Computed values

Within GGA-PBEsol, substitutional nickel on the silver site (NiAg) in stannite Ag₂CdGeSe₄ (1 of 10 replaced) is found to have a net spin moment of the cell of 1.074 μB and a largest spin moment on one atom of 0.647 μB.

Substitutional potassium on the strontium site (KSr) in SrO₂ [Cmcm] (1 of 12 replaced) was studied in r2SCAN+D3(BJ), where its net spin moment of the cell equals 0.985 μB and its largest spin moment on one atom equals 0.182 μB.

Within PBEsol+SOC, a neutral zinc antisite on the nitrogen site (Zn_N) in AcZn₂VN₄ [I4̄2m] (supercell size: 32 atoms) is found to have a net spin moment of the cell of 0.971 μB, a largest spin moment on one atom of 0.538 μB and a largest orbital moment on one atom, in size of 0.028 μB.

Substitutional iridium on the aluminum site (IrAl) in zinc-blende AlP (1 of 27 replaced) was studied in MS1 (remark: doubtful), where its net spin moment of the cell equals 0.247 μB and its largest spin moment on one atom equals 0.091 μB.

A neutral Cd vacancy (site 2 of 4) in Cd4Zn3S6Se [R3m] (42-atom cell) was studied in r2SCAN+D3(BJ) (remark: doubtful: the moment doesn't fit the electron count, so bands are partly filled on this k-mesh), where its net spin moment of the cell equals 0.501 μB and its largest spin moment on one atom equals 0.109 μB.

Within EV93, substitutional phosphorus on the oxygen site (PO) in corundum-type In₂O₃ (1 of 18 replaced) is found to have a net spin moment of the cell of 1.002 μB and a largest spin moment on one atom of 0.344 μB.

Within r2SCAN+rVV10, substitutional chromium on the selenium site (CrSe) (site 2 of 2) in β-SeO₂ [Pmc2₁] (1 of 8 replaced) is found to have a net spin moment of the cell of 2 μB.

Bi substituting for Se (site 6 of 6) in InSe3 [P1] (2.78% Bi) was studied in r2SCAN+D3(BJ), where its net spin moment of the cell equals 1 μB and its largest spin moment on one atom equals 0.317 μB.

Within r2SCAN+rVV10, substitutional sulfur on the oxygen site (S_O) (site 4 of 4) in SrVSi₂O₇ [Cmcm] (1 of 28 replaced) is found to have a net spin moment of the cell of 4 μB and a largest spin moment on one atom of 0.780 μB.

Within GGA-PBEsol, substitutional strontium on the potassium site (SrK) (9-fold site) in KInBr₃ [P3̄] (1 of 8 replaced) (remark: doubtful: the moment doesn't fit the electron count, so bands are partly filled on this k-mesh) is found to have a net spin moment of the cell of 0.763 μB and a largest spin moment on one atom of 0.132 μB.

Within MS0, Sb substituting for Se in a sheet of In2S2Se (25% Sb) (remark: doubtful: the moment doesn't fit the electron count, so bands are partly filled on this k-mesh) is found to have a net spin moment of the cell of 0.777 μB and a largest spin moment on one atom of 0.126 μB.

Within HSE, a neutral aluminum-site vacancy (VAl) in Sr₂AlNbO₆ [I4/m] (supercell size: 40 atoms) (remark: doubtful) is found to have a net spin moment of the cell of 3 μB.

Within r²SCAN, a neutral potassium antisite on the cesium site (KCs) in CsK₂RhO₂ [I4/mmm] (supercell size: 30 atoms) is found to have a net spin moment of the cell of 10 μB and a largest spin moment on one atom of 1.185 μB.

Si substituting for O (site 1 of 3) in Ta2O5 [Pmmn] (10% Si) was studied in GGA-PBEsol (remark: doubtful), where its net spin moment of the cell equals 0.466 μB and its largest spin moment on one atom equals 0.177 μB.

Substitutional niobium on the aluminum site (NbAl) in FeAl [Pm3̄m] (1 of 16 replaced) was studied in GGA-PBEsol (remark: doubtful), where its net spin moment of the cell equals 9.176 μB.

A neutral antimony-site vacancy (VSb) (site 6 of 6) in InAl₅Sb₆ [Pm] (supercell size: 48 atoms) was studied in HLE17, where its net spin moment of the cell equals 0.996 μB and its largest spin moment on one atom equals 0.127 μB.

Cd substituting for Li in LiCaSb [Pnma] (1 in 8) was studied in LAK (remark: doubtful), where its net spin moment of the cell equals 0.483 μB and its largest spin moment on one atom equals 0.060 μB.

Substitutional platinum on the zinc site (PtZn) in ZnTe [F4̄3m] (1 of 16 replaced) was studied in r2SCAN+rVV10 (remark: doubtful: the moment doesn't fit the electron count, so bands are partly filled on this k-mesh), where its net spin moment of the cell equals 1.778 μB and its largest spin moment on one atom equals 0.544 μB.

Within GGA-PBEsol, Se substituting for Br (site 2 of 2) in RbK2SbBr6 [R3] (1 in 18) is found to have a net spin moment of the cell of 1 μB and a largest spin moment on one atom of 0.172 μB.

Mg substituting for Mn in Ba3Mn2WO9 [P-3m1] (1 in 4) was studied in r²SCAN, where its net spin moment of the cell equals 11 μB and its largest spin moment on one atom equals 3.794 μB.

Within PBEsol+SOC, substitutional rhodium on the magnesium site (RhMg) in gamma-Mg₂SiO₄ (1 of 8 replaced) is found to have a net spin moment of the cell of 0.997 μB, a largest spin moment on one atom of 0.740 μB and a largest orbital moment on one atom, in size of 0.050 μB.

Within r²SCAN, a neutral aluminum-site vacancy (VAl) (site 3 of 4) in ordered Ga₀.₂Al₀.₈N [Cm] (supercell size: 50 atoms) is found to have a net spin moment of the cell of 3 μB and a largest spin moment on one atom of 0.563 μB.

A neutral Al vacancy in SrAl2As2 [P63/mmc] (40-atom cell) was studied in r²SCAN (remark: doubtful), where its net spin moment of the cell equals 1 μB.

Substitutional tin on the manganese site (SnMn) in MnNiF₆ [R3̄] (1 of 4 replaced) was studied in optB88-vdW, where its net spin moment of the cell equals 17 μB and its largest spin moment on one atom equals 2.727 μB.